Within TASK, Pb5Ge3O8 [I4mm] is found to have a hole conductivity effective mass (directional harmonic mean) of 2.114 m_0.
Within v2-sregTM, Cd5S4Te [I-4] is found to have a calculated min. direct gap of 1.150 eV. Measurements on CdS0.8Te0.2 (alloy, wurtzite, P63mc) find an optical gap of 2.0 eV (film, direct allowed transition, optical transmission).
Within SOGGA, Zr3Si4C7 [R3m] is found to have a calculated band gap E_g of 0.7 eV.
Within PBEsol+SOC, Co4RuNi [P-6m2] is found to have a near-Fermi-level density of states (DOS, window half-width ≈ 0.2 eV) of 1.008 states/eV per atom, a largest local magnetic moment (spin contribution) of 1.656 Bohr magnetons and a largest absolute orbital contribution to an atom's magnetic moment of 0.076 Bohr magnetons.
Within r²SCAN, VW8 [I4/mmm] (+3.6% shear strain between [100] and [001]) is found to have a near-Fermi-level density of states (DOS, window half-width ≈ 0.2 eV) of 0.371 states/eV per atom, a strain-induced change in total energy of 8.587 meV atom⁻¹ and a shear stress of 4.905 GPa.
Within r²SCAN, MgGeTl2In2O8 [Cm] is found to have a theoretical density of 7.074 g/cm³, an average distance from each atom to its closest neighbor of 2.016 Å, a unit cell dimension a of 10.82 Å, a lattice parameter b of 6.618 Å, a c of 6.920 Å and a conventional unit cell angle β of 125.1 degrees.
Within HSE, Ti6CrOsRu4 [Immm] (remark: doubtful) is found to have an average volume per atom of 14 Å^3/atom.
BaMg2LaCo [P4/mmm] was studied in GGA-PBEsol, where its C33 equals 108.3 GPa, its C44 equals 23.18 GPa, its polycrystalline Poisson's ratio ν (Hill average) equals 0.250, its v_L (polycrystal) equals 3.814 km/s, its transverse wave speed c_T in a polycrystalline solid equals 2.202 km/s and its elastic Debye temperature θ_D equals 241.3 K.
Within LAK, TiWPt2Si2 [P21/m] is found to have a near-Fermi-level density of states (DOS, window half-width ≈ 0.4 eV) of 0.519 states/eV per atom.
Within sX-LDA, Fr2NaLiSe2 [P-4m2] (+1.5% uniaxial strain along [100]) is found to have a calculated min. direct gap of 2.246 eV and a median ħω of optical transitions of 5.735 eV.
YLuZn2P2O2 [P2/m] was studied in BEEF-vdW (remark: doubtful: it includes the strain energy of another functional's geometry), where its formation enthalpy equals -1.9 eV per atom.
Within HSE, V2Ru [P-3m1] is found to have an average volume per atom of 13 Å^3/atom.